DFT results

compound, symmetry, system, functional, calculated energy band gap [eV], measured
Mg5BaP4, "P-3m1, No. 164", +2.25% uniaxial strain along [1-100], vdW-DF2, 1.12, -
RuAl3, C2/c, -, PBEsol, 0.00, -
CoAs2, P21/c, -1% uniaxial strain along [010], HSE06, 0.26, "unstrained CoAs2 (P21/c): band gap 0.35 eV (thermal gap, approximate)"
Mg2CdZnS4, Amm2, -, HSE06, 3.34, -